{"compound": "BiRuIrTeSe₂", "space_group": "No. 7", "method": "HSE06 with spin-orbit coupling", "overall share of the conduction edge's spins on one axis in HSE06 [%]": 68, "valley splitting of the valence edge in HSE06 [meV]": 0.000, "excess of the least direct gap over the band gap with spin-orbit coupling in HSE06 [eV]": 0.58}
{"compound": "bismuth scandate", "space_group": "No. 161", "method": "HSE06 with spin-orbit coupling", "overall share of the conduction edge's spins on one axis in HSE06 [%]": 90, "valley splitting of the valence edge in HSE06 [meV]": 13, "excess of the least direct gap over the band gap with spin-orbit coupling in HSE06 [eV]": 0.06}
{"compound": "Bi2PTe3I3", "space_group": "P31m", "method": "HSE06 with spin-orbit coupling", "overall share of the conduction edge's spins on one axis in HSE06 [%]": 50, "valley splitting of the valence edge in HSE06 [meV]": 0.000, "excess of the least direct gap over the band gap with spin-orbit coupling in HSE06 [eV]": 0.01}
{"compound": "CaPb2BiAuS5", "space_group": "Cm", "method": "HSE06 with spin-orbit coupling", "overall share of the conduction edge's spins on one axis in HSE06 [%]": 77, "valley splitting of the valence edge in HSE06 [meV]": 75, "excess of the least direct gap over the band gap with spin-orbit coupling in HSE06 [eV]": 0.05}